Calculations on a neutral O vacancy in a sheet of H2MnO2 (35-atom cell) with RPBE (remark: not the ground state; doubtful) yield an ionization potential of 2.4 eV.
Calculations on a two-dimensional crystal of Ga2SeS [R3m] (number of layers: 1) with RPBE+D3(BJ) (remark: doubtful) yield an ionization potential of 6.1 eV.
With PET-OMAD-S (machine-learned potential), we obtain for the point defect Vac_W⁰ (site 1 of 2) in W3TaSi8 [Fmmm] (24-atom supercell, referenced to the pure elements) a formation energy of 4.2 eV.
Calculations on the Ag2Na3Cl5(010) surface [Immm] (thickness t = 11.0 Å) with DFT (PBEsol) yield a mean distance to the nearest neighbour of 2.710 Å, a distance between the film's outermost nuclei of 8.566 Å and a shortest distance between two atoms of 2.679 Å.
Calculations on the (110) surface of CrZrN2 [P4/mmm] (4.4 Å film) with DFT (PBEsol) yield a net magnetic moment of 0.6 μB per atom.
Calculations on a neutral Ge vacancy (site 3 of 3) in CaGe2O5 [P-1] (32-atom cell, from the pure elements) with DFT-LDA (remark: doubtful: it includes the strain energy of another functional's geometry) yield a formation energy of 12.1 eV.
With DFT (PBE), we obtain for the point defect Hf_Ta in CrTaO4 (chromium tantalate) [Cmmm] (in-plane biaxial strain of -3%, (001)-oriented ({001} in the tetragonal setting), 1 of 4 sites doped) a net spin moment of the cell of 11 μB and a largest spin moment on one atom of 2.617 μB.
With vdW-DF-cx, we obtain for the C54 titanium disilicide(001) surface (thickness t = 17.0 Å) a density of states within about 0.2 eV of the Fermi level of 0.484 states/eV per atom.